Computed values

Crystal, Space group, Functional, Remark, Heat of formation [eV atom⁻¹]
NbAuAl, P63/mmc, PBEsol, -, -0.32
Sn6GePb5, P3m1, PET-OMat-S (machine-learned potential), -, 0.16
In2Al3Ga3P6Sb2, Cm, vdW-DF-cx, doubtful: it includes the strain energy of another functional's geometry, -0.25
Mn2Fe2PtNi3, C2/m, PET-OMat-S (machine-learned potential), -, -0.08